Computed values

With r2SCAN+D3(BJ), we obtain for beta-BiI in C2/m (+2.4% biaxial strain in the (100) plane) a strain-induced change in total energy of 4.499 meV per atom and a mean in-plane stress σ∥ (positive = tensile) of 0.715 GPa.